transition-state theory on r²SCAN+rVV10 predicts that a single Al adatom on Al(111) with 25% of the surface-layer atoms replaced by Cu (remark: not checked against measurements; the added element's arrangement is assumed) has a rate per path of hopping in the easiest direction (25 °C) of 12 s⁻¹, a rate per path of hopping in the easiest direction (100 °C) of 2800 s⁻¹, a rate per path of hopping in the easiest direction (250 °C) of 1.4e+06 s⁻¹ and a rate per path of hopping in the easiest direction (400 °C) of 4.4e+07 s⁻¹. transition-state theory on rev-vdW-DF2 with r²SCAN+rVV10's prefactor predicts that an isolated Ni atom on a WS2 monolayer under 3% in-plane biaxial tensile strain (remark: the same calculation in r2SCAN+rVV10 missed its lab check on barriers) has a rate per path of hopping in the easiest direction (25 °C) of 0.13 s⁻¹, a rate per path of hopping in the easiest direction (100 °C) of 70 s⁻¹, a rate per path of hopping in the easiest direction (250 °C) of 90000 s⁻¹ and a rate per path of hopping in the easiest direction (400 °C) of 4.7e+06 s⁻¹. transition-state theory on RPBE with r²SCAN+rVV10's prefactor gives an isolated B adatom on Ir(100) (remark: the same calculation in r2SCAN+rVV10 missed its lab check on barriers) a rate per path of hopping in the easiest direction (25 °C) of 1.2e-15 s⁻¹, a rate per path of hopping in the easiest direction (100 °C) of 4.9e-10 s⁻¹, a rate per path of hopping in the easiest direction (250 °C) of 0.0012 s⁻¹ and a rate per path of hopping in the easiest direction (400 °C) of 4.2 s⁻¹. transition-state theory on r²SCAN+rVV10 predicts that an isolated Pd adatom on Au(100) (remark: this method missed its lab check on barriers) has a rate per path of hopping in the easiest direction (25 °C) of 0.00030 s⁻¹, a rate per path of hopping in the easiest direction (100 °C) of 0.49 s⁻¹, a rate per path of hopping in the easiest direction (250 °C) of 2300 s⁻¹ and a rate per path of hopping in the easiest direction (400 °C) of 250000 s⁻¹. transition-state theory on RPBE with PBEsol's prefactor gives an isolated Mn adatom on Hf(0001) (remark: the same calculation in r2SCAN+rVV10 missed its lab check on barriers; the adatom is metastable, as it's lower once it enters or rearranges the surface; the slab's magnetism may be an artefact; only a scale, as the barrier is under 3 kT) a rate per path of hopping in the easiest direction (100 °C) of 1.5e+11 s⁻¹, a rate per path of hopping in the easiest direction (250 °C) of 2.9e+11 s⁻¹ and a rate per path of hopping in the easiest direction (400 °C) of 4.4e+11 s⁻¹. transition-state theory on RPBE gives a single Ti adatom on Co(0001) under 1.5% of biaxial tension (remark: not checked against measurements) a rate per path of hopping in the easiest direction (25 °C) of 1.7e+09 s⁻¹, a rate per path of hopping in the easiest direction (100 °C) of 7.8e+09 s⁻¹, a rate per path of hopping in the easiest direction (250 °C) of 4.3e+10 s⁻¹ and a rate per path of hopping in the easiest direction (400 °C) of 1.1e+11 s⁻¹. transition-state theory on RPBE predicts that an isolated Na adatom on Ti(0001) (remark: the same calculation in r2SCAN+rVV10 missed its lab check on barriers; a barrier under about 0.01 eV isn't resolved; the prefactor is assumed, and may be tenfold off; only a scale, as the barrier is under 3 kT) has a rate per path of hopping in the easiest direction (25 °C) of 4.4e+12 s⁻¹, a rate per path of hopping in the easiest direction (100 °C) of 5.9e+12 s⁻¹, a rate per path of hopping in the easiest direction (250 °C) of 8.9e+12 s⁻¹ and a rate per path of hopping in the easiest direction (400 °C) of 1.2e+13 s⁻¹. transition-state theory on RPBE with r²SCAN+rVV10's prefactor predicts that a single Co adatom on the Cu(100) surface alloy with 25 at.% Pt in the outermost layer (remark: not checked against measurements; the added element's arrangement is assumed) has a rate per path of hopping in the easiest direction (25 °C) of 14 s⁻¹, a rate per path of hopping in the easiest direction (100 °C) of 2700 s⁻¹, a rate per path of hopping in the easiest direction (250 °C) of 1.1e+06 s⁻¹ and a rate per path of hopping in the easiest direction (400 °C) of 3.2e+07 s⁻¹. transition-state theory on RPBE with r²SCAN+rVV10's prefactor predicts that an adsorbed Au monomer on Mo(110) stretched biaxially by 3% (remark: not checked against measurements; only a scale, as the barrier is under 3 kT) has a rate per path of hopping in the easiest direction (400 °C) of 5.1e+10 s⁻¹. transition-state theory on HSE06//r²SCAN+rVV10 with r²SCAN+rVV10's prefactor predicts that a single V adatom on 4H-SiC(0001), with one H on each top Si atom (remark: the same calculation in r2SCAN+rVV10 missed its lab check on barriers) has a rate per path of hopping in the easiest direction (25 °C) of 7.7e+10 s⁻¹ and a rate per path of hopping in the easiest direction (100 °C) of 1.9e+11 s⁻¹. transition-state theory on RPBE with r²SCAN+rVV10's prefactor gives one Mn adatom on the W(110) surface biaxially compressed by 1.5% (remark: not checked against measurements) a rate per path of hopping in the easiest direction (25 °C) of 4.7e+06 s⁻¹, a rate per path of hopping in the easiest direction (100 °C) of 6.6e+07 s⁻¹, a rate per path of hopping in the easiest direction (250 °C) of 1.4e+09 s⁻¹ and a rate per path of hopping in the easiest direction (400 °C) of 7.2e+09 s⁻¹. transition-state theory on r²SCAN+rVV10 gives a single Na atom adsorbed on bare Si(100) in the p(2×2) asymmetric-dimer reconstruction (remark: this method missed its lab check on barriers; probably depends on the cell's size; the prefactor is assumed, and may be tenfold off) a rate per path of hopping in the easiest direction (25 °C) of 4.2e+09 s⁻¹, a rate per path of hopping in the easiest direction (100 °C) of 1.3e+10 s⁻¹ and a rate per path of hopping in the easiest direction (250 °C) of 4.8e+10 s⁻¹. transition-state theory on r²SCAN+rVV10 with PBEsol's prefactor predicts that an isolated Ti adatom on Pd(111) (remark: this method missed its lab check on barriers; the slab's magnetism may be an artefact) has a rate per path of hopping in the easiest direction (25 °C) of 7.9e+09 s⁻¹, a rate per path of hopping in the easiest direction (100 °C) of 2.7e+10 s⁻¹ and a rate per path of hopping in the easiest direction (250 °C) of 1.1e+11 s⁻¹. transition-state theory on RPBE with r²SCAN+rVV10's prefactor gives a single Ni adatom on Mg(0001) (remark: the same calculation in r2SCAN+rVV10 missed its lab check on barriers; the adatom is metastable, as it's lower once it enters or rearranges the surface; only a scale, as the barrier is under 3 kT) a rate per path of hopping in the easiest direction (25 °C) of 2.1e+11 s⁻¹, a rate per path of hopping in the easiest direction (100 °C) of 3.5e+11 s⁻¹, a rate per path of hopping in the easiest direction (250 °C) of 6.1e+11 s⁻¹ and a rate per path of hopping in the easiest direction (400 °C) of 8.4e+11 s⁻¹. transition-state theory on RPBE with r²SCAN+rVV10's prefactor gives an isolated Zn adatom on Os(0001) (remark: the same calculation in r2SCAN+rVV10 missed its lab check on barriers) a rate per path of hopping in the easiest direction (25 °C) of 4.1e+10 s⁻¹ and a rate per path of hopping in the easiest direction (100 °C) of 9e+10 s⁻¹. transition-state theory on PBEsol with r²SCAN+rVV10's prefactor gives an isolated Rh adatom on Re(0001) (remark: the same calculation in r2SCAN+rVV10 missed its lab check on barriers) a rate per path of hopping in the easiest direction (25 °C) of 390 s⁻¹, a rate per path of hopping in the easiest direction (100 °C) of 39000 s⁻¹, a rate per path of hopping in the easiest direction (250 °C) of 7.5e+06 s⁻¹ and a rate per path of hopping in the easiest direction (400 °C) of 1.4e+08 s⁻¹. transition-state theory on PBEsol with r²SCAN+rVV10's prefactor gives an isolated Zn adatom on Ta(100) (remark: the same calculation in r2SCAN+rVV10 missed its lab check on barriers) a rate per path of hopping in the easiest direction (25 °C) of 30 s⁻¹, a rate per path of hopping in the easiest direction (100 °C) of 5500 s⁻¹, a rate per path of hopping in the easiest direction (250 °C) of 2.1e+06 s⁻¹ and a rate per path of hopping in the easiest direction (400 °C) of 5.5e+07 s⁻¹. transition-state theory on r²SCAN+rVV10 predicts that a single osmium adatom on the (111) surface of TiN with a full monolayer of oxygen where the next nitrogen layer would be (remark: this method missed its lab check on barriers; the adatom is metastable, as it's lower once it enters or rearranges the surface; an idealized termination) has a rate per path of hopping in the easiest direction (25 °C) of 0.26 s⁻¹, a rate per path of hopping in the easiest direction (100 °C) of 120 s⁻¹, a rate per path of hopping in the easiest direction (250 °C) of 140000 s⁻¹ and a rate per path of hopping in the easiest direction (400 °C) of 6.8e+06 s⁻¹. transition-state theory on r²SCAN+rVV10 with RPBE's prefactor gives an isolated Ge adatom on Ni(111) (remark: this method missed its lab check on barriers) a rate per path of hopping in the easiest direction (25 °C) of 2.3e+10 s⁻¹ and a rate per path of hopping in the easiest direction (100 °C) of 5.6e+10 s⁻¹. transition-state theory on RPBE with r²SCAN+rVV10's prefactor predicts that Si/ZrN(100) (single adatom, bare surface) (remark: the same calculation in r2SCAN+rVV10 missed its lab check on barriers; the program warned about an electronic state) has a rate per path of hopping in the easiest direction (25 °C) of 1.5e-18 s⁻¹, a rate per path of hopping in the easiest direction (100 °C) of 2.3e-12 s⁻¹, a rate per path of hopping in the easiest direction (250 °C) of 2.4e-05 s⁻¹ and a rate per path of hopping in the easiest direction (400 °C) of 0.20 s⁻¹. transition-state theory on PBEsol with r²SCAN+rVV10's prefactor gives an isolated Pt adatom on Ag(100) (remark: the same calculation in r2SCAN+rVV10 missed its lab check on barriers) a rate per path of hopping in the easiest direction (25 °C) of 1.1e-07 s⁻¹, a rate per path of hopping in the easiest direction (100 °C) of 0.00084 s⁻¹, a rate per path of hopping in the easiest direction (250 °C) of 23 s⁻¹ and a rate per path of hopping in the easiest direction (400 °C) of 6600 s⁻¹. transition-state theory on rev-vdW-DF2 with r²SCAN+rVV10's prefactor gives a single Pt adatom on monolayer 1T-HfS2 (remark: the same calculation in r2SCAN+rVV10 missed its lab check on barriers) a rate per path of hopping in the easiest direction (25 °C) of 1000 s⁻¹, a rate per path of hopping in the easiest direction (100 °C) of 78000 s⁻¹, a rate per path of hopping in the easiest direction (250 °C) of 1e+07 s⁻¹ and a rate per path of hopping in the easiest direction (400 °C) of 1.6e+08 s⁻¹. transition-state theory on HSE06//r²SCAN+rVV10 with r²SCAN+rVV10's prefactor predicts that a single Cu adatom on monolayer 1T-PtS2 (remark: the same calculation in r2SCAN+rVV10 missed its lab check on barriers; the program warned about an electronic state; may depend on the cell and k-mesh) has a rate per path of hopping in the easiest direction (25 °C) of 5.2e+08 s⁻¹, a rate per path of hopping in the easiest direction (100 °C) of 2.8e+09 s⁻¹, a rate per path of hopping in the easiest direction (250 °C) of 1.8e+10 s⁻¹ and a rate per path of hopping in the easiest direction (400 °C) of 5.3e+10 s⁻¹. transition-state theory on PBEsol with r²SCAN+rVV10's prefactor gives one Ag adatom on the clean monoclinic ZrO2(-111) surface (remark: the same calculation in r2SCAN+rVV10 missed its lab check on barriers) a rate per path of hopping in the easiest direction (25 °C) of 9.4e+07 s⁻¹, a rate per path of hopping in the easiest direction (100 °C) of 7.7e+08 s⁻¹, a rate per path of hopping in the easiest direction (250 °C) of 8.4e+09 s⁻¹ and a rate per path of hopping in the easiest direction (400 °C) of 3.2e+10 s⁻¹. transition-state theory on RPBE with PBEsol's prefactor predicts that an isolated Si adatom on Rh(110) (remark: the same calculation in r2SCAN+rVV10 missed its lab check on barriers) has a rate per path of hopping in the easiest direction (25 °C) of 7.7e+08 s⁻¹, a rate per path of hopping in the easiest direction (100 °C) of 4.1e+09 s⁻¹, a rate per path of hopping in the easiest direction (250 °C) of 2.7e+10 s⁻¹ and a rate per path of hopping in the easiest direction (400 °C) of 7.8e+10 s⁻¹. transition-state theory on RPBE with PBEsol's prefactor gives an isolated N adatom on Ru(10-10) (remark: the same calculation in r2SCAN+rVV10 missed its lab check on barriers; the slab's magnetism may be an artefact) a rate per path of hopping in the easiest direction (25 °C) of 380 s⁻¹, a rate per path of hopping in the easiest direction (100 °C) of 47000 s⁻¹, a rate per path of hopping in the easiest direction (250 °C) of 1.2e+07 s⁻¹ and a rate per path of hopping in the easiest direction (400 °C) of 2.5e+08 s⁻¹. transition-state theory on RPBE with rev-vdW-DF2's prefactor predicts that Na/W2N(001) (single adatom, clean surface, tetragonal β-Mo2N structure type) (remark: the same calculation in r2SCAN+rVV10 missed its lab check on barriers; the surface is metastable, as it has a lower form; only a scale, as the barrier is under 3 kT) has a rate per path of hopping in the easiest direction (250 °C) of 1.2e+11 s⁻¹ and a rate per path of hopping in the easiest direction (400 °C) of 2.3e+11 s⁻¹. transition-state theory on RPBE with r²SCAN+rVV10's prefactor predicts that a single Pd adatom on bare TaC(100) (remark: the same calculation in r2SCAN+rVV10 missed its lab check on barriers) has a rate per path of hopping in the easiest direction (25 °C) of 980000 s⁻¹, a rate per path of hopping in the easiest direction (100 °C) of 1.3e+07 s⁻¹, a rate per path of hopping in the easiest direction (250 °C) of 2.6e+08 s⁻¹ and a rate per path of hopping in the easiest direction (400 °C) of 1.4e+09 s⁻¹. transition-state theory on rev-vdW-DF2 with r²SCAN+rVV10's prefactor gives a single Al adatom on monolayer h-BN under 1.5% of biaxial tension (remark: the same calculation in r2SCAN+rVV10 missed its lab check on barriers; only a scale, as the barrier is under 3 kT) a rate per path of hopping in the easiest direction (25 °C) of 4.8e+11 s⁻¹, a rate per path of hopping in the easiest direction (100 °C) of 6.8e+11 s⁻¹, a rate per path of hopping in the easiest direction (250 °C) of 1e+12 s⁻¹ and a rate per path of hopping in the easiest direction (400 °C) of 1.3e+12 s⁻¹. transition-state theory on RPBE with rev-vdW-DF2's prefactor predicts that a single In atom adsorbed on the pristine β-Mo2N(001) surface (remark: the same calculation in r2SCAN+rVV10 missed its lab check on barriers) has a rate per path of hopping in the easiest direction (25 °C) of 630000 s⁻¹, a rate per path of hopping in the easiest direction (100 °C) of 1.4e+07 s⁻¹, a rate per path of hopping in the easiest direction (250 °C) of 5e+08 s⁻¹ and a rate per path of hopping in the easiest direction (400 °C) of 3.6e+09 s⁻¹. transition-state theory on HSE06//r²SCAN+rVV10 with r²SCAN+rVV10's prefactor gives an isolated Pd atom adsorbed on the clean α-Al2O3(0001) surface (remark: the same calculation in r2SCAN+rVV10 missed its lab check on barriers) a rate per path of hopping in the easiest direction (25 °C) of 3.8e+06 s⁻¹, a rate per path of hopping in the easiest direction (100 °C) of 5.8e+07 s⁻¹, a rate per path of hopping in the easiest direction (250 °C) of 1.3e+09 s⁻¹ and a rate per path of hopping in the easiest direction (400 °C) of 7e+09 s⁻¹. transition-state theory on PBEsol with r²SCAN+rVV10's prefactor predicts that a single In adatom on 1L-MoTe2 (remark: the same calculation in r2SCAN+rVV10 missed its lab check on barriers; the program warned about an electronic state) has a rate per path of hopping in the easiest direction (25 °C) of 1.5e+10 s⁻¹ and a rate per path of hopping in the easiest direction (100 °C) of 3.8e+10 s⁻¹.